Computed values

O₃/Ru(10-15) precovered with tmm at a density of 2.2 nm⁻², 1.35 nm² cell, tmm: trimethylenemethane
functional: rev-vdW-DF2
remark: an adsorbed state may be short-lived; it may split as it lands; the layer has a lower arrangement that the search missed; the search may have missed a lower arrangement of the layer
shortest O-Ru distance (adsorbate O, surface Ru): 1.91 Å
oxygen–oxygen bond length in the adsorbate: 1.43 Å